Simulation summary

1. AmOS (Cmce): DFT-r2SCAN electron effective mass m_n* (density of states) 28 m₀, effective density of states in the conduction band at 300 K 3.6e+21 cm^-3, E(next same-spin CB) − E(lowest CB) 0.00 eV, hole effective mass m_p* 8.2 m₀, density-of-states mass m_d* for holes 11 m₀, valence band effective density of states N_v at 300 K 9.1e+20 cm^-3